InGa6Al [Amm2]; r2SCAN meta-GGA; average Bader charge of In 0.09 e; average Bader charge of Ga -0.12 e; average Bader charge of Al 0.60 e
hexagonal GeNbS2 [P63/mmc, hexagonal]; r2SCAN meta-GGA; average Bader charge of Ge 0.36 e; average Bader charge of Nb 1.55 e; average Bader charge of S -0.96 e
BaCr(AsO4)2 [C2/m]; r2SCAN+U; average Bader charge of Ba 1.71 e; average Bader charge of Cr 2.17 e; average Bader charge of As 2.83 e; average Bader charge of O -1.19 e
Cs2MgGeTe4 [I-42m]; r2SCAN+rVV10; average Bader charge of Cs 0.75 e; average Bader charge of Mg 1.60 e; average Bader charge of Ge 0.48 e; average Bader charge of Te -0.89 e
Sr3RhRu2O9 [P-3m1]; r2SCAN meta-GGA; average Bader charge of Sr 1.65 e; average Bader charge of Rh 1.52 e; average Bader charge of Ru 1.96 e; average Bader charge of O -1.15 e
trigonal Cs2KSb2Cl9 [P-3m1, trigonal]; r2SCAN+rVV10; average Bader charge of Cs 0.88 e; average Bader charge of K 0.92 e; average Bader charge of Sb 1.67 e; average Bader charge of Cl -0.67 e
hexagonal Sc3RhGa3Ge2 [P-62m, hexagonal]; r2SCAN meta-GGA; average Bader charge of Sc 1.52 e; average Bader charge of Rh -1.42 e; average Bader charge of Ga -0.03 e; average Bader charge of Ge -1.53 e
orthorhombic Nb2RhIr3 [Cmmm, orthorhombic]; r2SCAN meta-GGA; average Bader charge of Nb 1.51 e; average Bader charge of Rh -0.34 e; average Bader charge of Ir -0.89 e